Simulation summary

1. Ca4HfGe3O12 (P-1): PBEsol static relative permittivity 22.5
2. ordered CuAlTe1.5Se0.5 (C2): HSE06 calculated bandgap 2.06 eV
3. NbIrIn (P-62m): PBEsol incompressibility 209 GPa
4. YNi2Al (P63/mmc), on the lattice of ScNi2Al: PBEsol room-temperature resistivity 15.6 μΩ-cm